First-principles data

According to HSE06 on r2SCAN geometries, an In atom (bonded to 5 O at 2.08 to 2.21 Å) in a-InGaZnO<sub>4</sub> (cooling rate 270 K/ps) (defect-free, quenched sample 1) (remark: such values missed their lab check, which had only other elements; a learned potential made the glass) has a ¹¹⁵In nuclear quadrupole coupling constant (C_Q) of 196 MHz.